When NiSi (Pmmn) (+2.4% biaxial strain in the (100) plane, other dimensions held) is calculated with RPBE, the mean density of states in a window of roughly ±0.2 eV centred on E_F is 0.287 states/eV per atom and the average band velocity magnitude at E_F is 5.623 10⁵ m/s.